Simulation summary

According to DFT-r2SCAN, TaFeNiPt (Pmmm, no. 47) has a net magnetization of 0.00 Bohr magnetons per atom.
According to r2SCAN+U, K3CeCl6 (R-3, no. 148) has a net magnetization of 0.10 Bohr magnetons per atom.
According to r2SCAN+U, CoIn2GeO6 (R3) has a net magnetization of 0.00 Bohr magnetons per atom.
At the DFT-r2SCAN level, Ag(BF4)F (P4/n) shows a net magnetization of 0.00 Bohr magnetons per atom.
At the DFT-r2SCAN level, Sc2Ag (I4/mmm, no. 139) shows a net magnetization of 0.56 Bohr magnetons per atom.
According to DFT-r2SCAN, Sc6ZnAs2 (P-62m) has a net magnetization of 0.69 Bohr magnetons per atom.
At the r2SCAN+U level, KTlWF6 (P-31c, no. 163) shows a net magnetization of 0.22 Bohr magnetons per atom.
At the DFT-r2SCAN level, Pt2VAl (P4/mmm, no. 123) shows a net magnetization of 0.00 Bohr magnetons per atom.